When Re_Zn in MgZn3Se4 (magnesium zinc selenide) (P-43m) (an ordered alloy) is calculated with r²SCAN (remark: this charge state isn't settled), the net atomic charge of Re from Bader analysis, defect charge state +1 is 0.83 e.